DFT results

MACE-MPA-0 (machine-learned potential) run on Mo4SSe3Te4 (space group P3m1), Sb substituting for Te (site 4 of 4), 1 in 12 (remark: doubtful: it includes the strain energy of another functional's geometry) finished: substitutional energy = 0.87 eV
revPBE+D3(BJ) run on ordered Na1.5Li1.5Bi (space group #187), substitutional Sb impurity at the Bi site (next to 2 Li and 9 Na), 1 in 6 (remark: doubtful: it includes the strain energy of another functional's geometry) finished: substitutional energy = -0.36 eV